TaMoSi (space group Pnma)
functional: PET-OMat-S (machine-learned potential)
volume: 15.5 Å³/atom

Nb4Mn4Ni4GaSi3 (space group P-43m)
functional: HSE06
remark: doubtful
volume: 13.8 Å³/atom

4H-germanium
functional: PBEsol
computed band gap: 0.00 eV

ZrCuAl (space group P-62m)
functional: PBEsol
lowest optical phonon at the zone centre (negative if imaginary): 133.0 cm⁻¹